Computed values

r2SCAN+rVV10 with HSE06 band edges predicts that cubic Si(100)/cubic BaO(100) has a valence band lineup (Si measured from BaO) of 2.41 eV and a conduction band lineup (Si measured from BaO) of 0.29 eV.
r2SCAN+rVV10 gives I-42d ZnSnAs2(110) on F-43m CdSe(110) (remark: not checked against measurements) a valence band lineup (ZnSnAs₂ measured from CdSe) of 0.82 eV and a conduction band lineup (ZnSnAs₂ measured from CdSe) of 0.18 eV.